a-HfO2 with a surface OH coverage of 6.7 per nm², inhibitor layer of trichloro(propyl)silane (bound by Si(nPr)Cl3 + H* → SiC3H7Cl2* + HCl), 1.19 nm² supercell, coverage of 0.8 molecules/nm²; r2SCAN+rVV10 (remark: one patch of a glass that a learned potential made); absolute energy of the slab's highest occupied level (vs. vacuum): -6.43 eV; conduction band minimum of the slab relative to vacuum: -2.13 eV